DFT results

Formula  Space group  Case  Theory  Remark  Result
PbCd2SeTe2  P3m1  at 2 GPa  DFT (LDA)  -  m_h* (harmonic average over directions) 0.289 m_0
cesium zinc phosphide CsZnP  #187  -  vdW-DF2  -  m_h* (harmonic average over directions) 0.195 m_0
S (sulfur)  #148  at 1.5 GPa  r²SCAN+rVV10  -  m_h* (harmonic average over directions) 2.031 m_0
BaTeCl6  #5  -  AM05  -  m_h* (harmonic average over directions) 0.576 m_0
CH4N2Se  #26  -  r²SCAN+D3(BJ)  -  m_h* (harmonic average over directions) 1.125 m_0
KGaS2  C2  -  DFT-PBEsol  doubtful  m_h* (harmonic average over directions) 1.058 m_0
scandium bismuth selenide ScBiSe3  #2  -  DFT (r2SCAN)  -  m_h* (harmonic average over directions) 0.441 m_0
trigonal silver fulminate (AgNCO)  -  -  r²SCAN+D3(BJ)  doubtful  m_h* (harmonic average over directions) 2.723 m_0
HfGeO4 (hafnium germanate)  #65  -  DFT (LDA)  -  m_h* (harmonic average over directions) 1.633 m_0
Li2CsICl2  #121  -  hybrid DFT (HSE06)  doubtful  m_h* (harmonic average over directions) 3.778 m_0
NaC9H7O7  #2  -1.5% uniaxial strain along [001], other dimensions held  DFT (r2SCAN)  doubtful  m_h* (harmonic average over directions) 2.625 m_0
Mg4ZnSSe4  P1  -3% uniaxial strain along [001]  DFT (r2SCAN)  -  m_h* (harmonic average over directions) 0.578 m_0; energy relative to the unstrained structure 3.883 meV per atom; uniaxial stress (+ tensile, − compressive) -1.597 GPa
Ga2Se2Te  #109  +1.5% biaxial strain in the (001) plane, other dimensions held  DFT (r2SCAN)  doubtful  m_h* (harmonic average over directions) 0.530 m_0
potassium ytterbium bromide KYbBr3  #221  +0.75% biaxial strain in the (111) plane  DFT-PBEsol  doubtful  m_h* (harmonic average over directions) 1.295 m_0
BiAs7O12  #1  -  DFT (LDA)  doubtful  m_h* (harmonic average over directions) 2.422 m_0
C6H3Cl3  #15  at 3 GPa  rVV10  -  m_h* (harmonic average over directions) 1.436 m_0
C5H13Cl3N2Mg  P21  -  optB88-vdW  doubtful  m_h* (harmonic average over directions) 6.914 m_0
rubidium potassium cadmium oxide RbKCdO2  #107  -  mBEEF  doubtful  m_h* (harmonic average over directions) 2.541 m_0
magnesium cadmium zinc telluride Mg2CdZnTe4  #8  -1.5% uniaxial strain along [001], other dimensions held  GLLB-SC  -  m_h* (harmonic average over directions) 0.415 m_0
PbSbF5  #9  -  rev-vdW-DF2  doubtful  m_h* (harmonic average over directions) 3.897 m_0
P2SSe2  #12  at 0.5 GPa  r²SCAN+rVV10  -  m_h* (harmonic average over directions) 0.276 m_0
Mg2Cd5STe6  #8  -2% uniaxial strain along [010]  DFT-PBEsol  -  m_h* (harmonic average over directions) 0.390 m_0; energy relative to the unstrained structure 1.744 meV per atom; uniaxial stress (+ tensile, − compressive) -0.827 GPa
C3H5N3O8  #36  at 8 GPa  vdW-DF3-opt2  -  m_h* (harmonic average over directions) 4.076 m_0
hafnium tin zirconium sulfide HfSn2ZrS8  #12  -  DFT-PBEsol  -  m_h* (harmonic average over directions) 0.340 m_0
As2SO2  C2  +1.5% biaxial strain in the (001) plane  LMBJ  -  m_h* (harmonic average over directions) 1.447 m_0
C6H11NO2  #33  at 8 GPa  rVV10  doubtful  m_h* (harmonic average over directions) 1.691 m_0
C6H6BIO2  #2  -  DFT (r2SCAN)  doubtful  m_h* (harmonic average over directions) 4.272 m_0
TlZnI3  C2/m  -  DFT (LDA)  -  m_h* (harmonic average over directions) 0.570 m_0; median photon energy of the optical transitions 4.963 eV
NaCu2InTiSe4  #111  on the lattice of Cu2AgInTiSe4  AK13  -  m_h* (harmonic average over directions) 1.249 m_0
Sr5N2Se2  #12  -  DFT (r2SCAN)  -  m_h* (harmonic average over directions) 1.682 m_0
SiO2 (silica)  #182  -  DFT (r2SCAN)  -  m_h* (harmonic average over directions) 1.683 m_0
ordered Ga0.8Al0.2Sb  #8  -  TPSS  doubtful: the gap is so narrow that the bands may be inverted  m_h* (harmonic average over directions) 0.047 m_0